Simulation summary

We ran HSE on a C atom occupying an O lattice site neighboring a Zr atom occupying an Al lattice site in alpha-aluminum(III) oxide (most stable geometry for each charge state) (remark: not checked against measurements) and found that its lowest eigenvalue of the elastic dipole tensor in charge state +1, with the Fermi level at the VBM (positive for lattice expansion) is 17.7 eV, its middle eigenvalue of the elastic dipole tensor, charge state +1, E_F at the valence band maximum (positive for lattice expansion) is 22.5 eV and its maximum eigenvalue of the elastic dipole tensor P_ij for q = +1 and E_F = E_VBM (positive = expansive) is 32.8 eV. We ran GGA-PBEsol on Co occupying Ru sites at the coincidence-lattice interface of RuAl(110) against N-terminated TiN(111) (A = 1.64 nm² per solute, coincidence lattice of 13:21 surface meshes, azimuthal rotation 11.3°, TiN strained by 1.7% and -1.2%) (remark: the same calculation in r2SCAN missed its lab check; an idealized interface, with no sites tried inside the TiN) and found that its effect of solute on work of separation, per solute atom, Rice-Wang (positive = cohesion-enhancing, negative = embrittling), RuAl-side fracture surface carrying the solute is 0.56 eV.